Nb3SnS6Se2 [Pm]; LDA (remark: doubtful: it includes the strain energy of another functional's geometry); formation energy: -0.86 eV per atom
MnNiGaSn [F-43m]; PW91; density of states within about 0.2 eV of the Fermi level: 0.417 states/eV per atom; mean Fermi velocity: 4.726 10⁵ m/s; spin polarisation near the Fermi level: 16.03 %; largest spin moment on one atom: 3.825 μB